Formula & Symmetry & Case & Theory & Result & experimental value \\
\hline
rock-salt strontium oxide & - & -1% uniaxial strain along [001] & PBEsol & density 5.116 g cm⁻³; mean nearest-neighbor separation 2.541 Å; shortest O–X distance (X in the first shell) 2.541 Å; maximum first-shell O–neighbour separation r$_{max}$ 2.572 Å; mean lateral strain ε$_{lat}$ 0.210 % & unstrained SrO (rock salt, Fm-3m): density = 4.99 g/cm³ (300 K, X-ray density) \\
monoclinic Re$_{4}$S$_{3}$Se$_{5}$ & #8 & - & PBE+D3(BJ) & density 9.081 g cm⁻³; mean nearest-neighbor separation 2.438 Å; lattice parameter a 25.67 Å; unit-cell edge length b 3.086 Å; unit-cell edge length c 5.858 Å; lattice angle β of the conventional cell 103.1 ° & - \\